| Formula | Space group | Theory | Result |
|---|---|---|---|
| Cm₂Cl₃ | C2/m, No. 12 | r2SCAN+rVV10 | hole mass (along b) 3.7 m_e; hole mass (at 5° from a) 3.8 m_e; hole mass (at 5° from the normal to the ab plane) 22 m_e |
| SrCd₅Cl₁₂ | C2/m, No. 12 | r2SCAN+rVV10 | hole mass (along c) 4.7 m_e; hole mass (normal to the bc plane) 8.8 m_e; hole mass (along b) 10 m_e |
| FeAlF₆ | P3̄1c, No. 163 | r2SCAN+U | hole mass (in the ab plane) 16 m_e; hole mass (along c) 28 m_e |
| C8H7CdFO6 | P-1 | r2SCAN+rVV10 | hole mass (at 16° from c) 14 m_e; hole mass (at 18° from a) 50 m_e |
| MgCd(AsO₄)F | C2/c, No. 15 | DFT-r2SCAN | hole mass (along b) 5.0 m_e; hole mass (at 2° from the normal to the bc plane) 5.2 m_e; hole mass (at 2° from c) 21 m_e |
| K₄Ni(N₃)₆·2H₂O | P1̄, No. 2 | DFT-r2SCAN | hole mass (at 9° from a) 9.6 m_e; hole mass (at 13° from the normal to the ac plane) 21 m_e |
| Na2AcNpCl8 | P2/m | r2SCAN+rVV10 | hole mass (along c) 3.4 m_e |
| (NH₄)₂MoS₄ | Pnma, No. 62 | r2SCAN+rVV10 | hole mass (along b) 1.1 m_e; hole mass (along c) 2.3 m_e; hole mass (along a) 10 m_e |